| formula | space group | system | method | result |
|---|---|---|---|---|
| rhombohedral iridium(III) selenide | R-3c, #167 | - | r2SCAN meta-GGA | EFG tensor eigenvalue Vzz for Ir 3.67 ×10²¹ V/m²; asymmetry parameter of the electric field gradient at Ir 0.00; absolute value of eQV_zz/h at the iridium nucleus 72.4 MHz; position of the highest-frequency peak in the iridium NQR spectrum 36.2 MHz |
| tetragonal Fe-Ru-Ir compound FeRu4Ir4 | I4/mmm, #139 | Mössbauer hyperfine parameters of 193Ir | r2SCAN meta-GGA | Ir Mössbauer ΔEQ 0.53 mm/s; EFG tensor eigenvalue Vzz for Ir 3.40 ×10²¹ V/m²; asymmetry parameter of the electric field gradient at Ir 0.31 |